Simulation summary

[DFT (r2SCAN)] Cd2Zn5Te7 (space group R3m, #160): formation enthalpy = -0.54 eV per atom